PBEsol gives half-Heusler ScNiSb (space group F-43m) (+1% biaxial strain in the (111) plane, other dimensions held) a mean distance to the nearest neighbour of 2.616 Å, a shortest distance from Sc to its first shell of neighbours of 2.616 Å and a longest distance from Sc to its first shell of neighbours of 2.636 Å.

r²SCAN+D3(BJ) gives HgBr2 (space group R-3m) (on the lattice of CdBr2) a mean distance to the nearest neighbour of 2.818 Å and a mean distance from the Hg site to its 6 nearest neighbours of 2.818 Å.